Calculated properties

free-standing HfO2 slab (parent phase: polar orthorhombic Pca21, orientation: (011), cation layers: 12), polar c axis, OH⁻ groups added to the positive face and H⁺ ions to the negative face, 1 of each per 37 Å² surface cell
functional: r2SCAN+rVV10
remark: not checked against measurements
tensile surface stress along the 5.22 Å in-plane lattice vector (compression negative): -0.14 N/m
in-plane surface stress normal to the 5.22 Å lattice vector (positive = tensile): 4.18 N/m
surface shear stress magnitude along the 5.22 Å cell vector: 0.11 N/m